{"compound": "orthorhombic Ba2CdSe3 (barium cadmium selenide)", "space_group": "Pnma", "system": "Bi_Cd, site fraction 1/8", "method": "PET-MAD-S 1.6+D3(BJ) (machine-learned potential)", "substitution energy [eV]": 2.1}
{"compound": "V2Ni10AsP", "space_group": "I4/mmm", "method": "HSE12", "magnetic moment [μB per atom]": 0.3}
{"compound": "orthorhombic Ba2Lu2O5 (barium lutetium oxide)", "space_group": "Ima2", "system": "V_Ba×, simulation box of 36 atoms", "method": "DSH", "remark": "doubtful", "net spin moment of the cell [μB]": 2}
{"compound": "orthorhombic Lu2Cr2CSi2", "space_group": "Fmmm", "method": "r2SCAN+rVV10", "volume [Å³ per atom]": 15}
{"compound": "tetragonal SnGe9 (tin germanide)", "space_group": "I-4m2", "system": "V_Ge× (site 1 of 5), in the germanium-rich limit, using a cell of 30 atoms", "method": "MS2", "remark": "doubtful: it includes the strain energy of another functional's geometry", "formation energy [eV]": 2.8}
{"compound": "Hf2MoPd", "space_group": "Fm-3m", "system": "neutral Pd-on-Mo antisite, 32-atom cell, from the pure elements", "method": "HSE06", "remark": "doubtful: it includes the strain energy of another functional's geometry", "formation energy [eV]": -1.2}
{"compound": "Na2CdGeO4", "space_group": "I-4", "system": "(100) surface, 5.1 Å film", "method": "r2SCAN", "electron affinity [eV]": 2.8}
{"compound": "orthorhombic intermetallic LaIrIn2", "space_group": "Cmcm", "method": "r2SCAN", "volume [Å³ per atom]": 23}